Mg$_5$In$_3$ intermetallic in Fmmm, orthorhombic, (111) surface plane, Mg-terminated, with In, Mg and In beneath by r2SCAN meta-GGA → work function Φ 3.61 eV
La2Ni4GaSb3 in P-4m2, (100) surface, ending in LaNi2GaSb over LaNi2Sb2 by r2SCAN meta-GGA → work function Φ 3.96 eV
Y$_3$Ag$_2$Al$_7$ intermetallic in R-3m, rhombohedral, (0001) surface plane, terminated by 3 Al, with Y beneath by r2SCAN meta-GGA → work function Φ 4.41 eV
ZrCoGa intermetallic in P-62m, hexagonal, (10-10) surface plane, terminated by half a plane of ZrCoGa, with Ga beneath by r2SCAN meta-GGA → work function Φ 3.98 eV
(111)-oriented B2 IrAl surface, Al-terminated, with Ir beneath by r2SCAN meta-GGA → work function Φ 4.77 eV
BaMg$_2$InGa intermetallic in I4mm, tetragonal, (001) surface plane, terminated by half a plane of Ba, with Ga beneath by r2SCAN meta-GGA → work function Φ 2.20 eV
Ti$_3$Te$_5$ (titanium telluride) in P-1, triclinic, (01-1) surface plane, terminated by 5 Te, with Ti and 3 Ti beneath by r²SCAN+rVV10 → work function Φ 5.01 eV
Ta2NbC3 in Immm, (101) surface, ending in TaC over NbC by r2SCAN meta-GGA → work function Φ 3.75 eV
LaScNi$_2$Ga$_2$ intermetallic in P-3m1, trigonal, (10-10) surface plane, terminated by half a plane of LaSc, with NiGa beneath by r2SCAN meta-GGA → work function Φ 2.91 eV
CaV$_4$O$_{10}$ (calcium vanadium oxide) in Aem2, orthorhombic, (102) surface plane, terminated by half a plane of O, with VO and O beneath by r2SCAN meta-GGA → work function Φ 6.36 eV
SrLaPt$_2$ intermetallic in Amm2, orthorhombic, (001) surface plane, La-terminated, with Pt beneath by r2SCAN meta-GGA → work function Φ 2.66 eV
Zr$_3$TiN$_4$ (zirconium titanium nitride) in R-3m, rhombohedral, (0001) surface plane, terminated by half a plane of Ti, with N beneath by r2SCAN meta-GGA → work function Φ 3.63 eV
Rh$_2$Al$_9$ intermetallic in P2$_1$/c, monoclinic, (111) surface plane, Al-terminated, with Al and 2 Al beneath by r2SCAN meta-GGA → work function Φ 4.22 eV
(10-10)-oriented alpha-Ta$_2$C surface, Ta-terminated, with C beneath by r2SCAN meta-GGA → work function Φ 3.72 eV
CaCu3Co4O12 in Im-3, (110) surface, ending in 2 O over O by r²SCAN+U → work function Φ 6.55 eV
Zr$_2$Al$_4$C$_5$ (zirconium aluminum carbide) in R-3m, rhombohedral, (01-15) surface plane, Al-terminated, with 2 C beneath by r2SCAN meta-GGA → work function Φ 4.15 eV
La6P3SeS2 in C2/m, (001) surface, ending in La over S by r²SCAN+rVV10 → work function Φ 2.89 eV
MgCo$_6$P$_4$ (magnesium cobalt phosphide) in P-6m2, hexagonal, (0001) surface plane, Co$_3$P$_3$-terminated, with MgCo$_3$P beneath by r2SCAN meta-GGA → work function Φ 5.11 eV
(111)-oriented B2 TmZn surface, terminated by half a plane of Zn, with Tm beneath by r2SCAN meta-GGA → work function Φ 3.36 eV
Ca5As3 in P63/mcm, (10-11) surface, ending in Ca over As by r²SCAN+rVV10 → work function Φ 2.50 eV
(0001)-oriented V$_4$AlC$_2$P surface in P-6m2, hexagonal, Al-terminated, with V beneath by r2SCAN meta-GGA → work function Φ 4.25 eV
BaPd$_3$Cu$_2$ intermetallic in P6/mmm, hexagonal, (10-10) surface plane, terminated by half a plane of BaPd, with Cu beneath by r2SCAN meta-GGA → work function Φ 2.50 eV
Sc$_3$P (scandium phosphide) in Pnma, orthorhombic, (100) surface plane, terminated by half a plane of Sc, with P beneath by r2SCAN meta-GGA → work function Φ 3.29 eV
HoAu in Pm-3m, (110) surface, ending in HoAu over HoAu by r2SCAN meta-GGA → work function Φ 3.39 eV
Nb$_5$Bi intermetallic in Cmmm, orthorhombic, (130) surface plane, Nb-terminated, with Nb$_2$Bi beneath by r2SCAN meta-GGA → work function Φ 3.64 eV
YPdIn intermetallic in P-62m, hexagonal, (11-20) surface plane, terminated by 2 Y, with In beneath by r2SCAN meta-GGA → work function Φ 3.47 eV
Ta$_6$MoPt intermetallic in I4/mmm, tetragonal, (101) surface plane, terminated by half a plane of Pt, with Ta beneath by r2SCAN meta-GGA → work function Φ 4.30 eV
Ti$_8$C$_5$ (titanium carbide) in R-3m, rhombohedral, (10-11) surface plane, terminated by half a plane of C, with 4 Ti beneath by r2SCAN meta-GGA → work function Φ 4.89 eV
Ti$_3$IrPtIn$_3$ intermetallic in P-6, hexagonal, (10-10) surface plane, In-terminated, with Pt beneath by r2SCAN meta-GGA → work function Φ 4.52 eV
BaPd$_3$Sn$_2$ intermetallic in P6mm, hexagonal, (0001) surface plane, terminated by 3 Pd, with Ba beneath by r2SCAN meta-GGA → work function Φ 3.87 eV
YNi$_4$B (yttrium nickel boride) in P6/mmm, hexagonal, (0001) surface plane, YNi$_2$-terminated, with 3 Ni beneath by r2SCAN meta-GGA → work function Φ 4.17 eV
Zr$_4$AlC$_2$ (zirconium aluminum carbide) in Cmcm, orthorhombic, (001) surface plane, Zr-terminated, with C beneath by r2SCAN meta-GGA → work function Φ 3.04 eV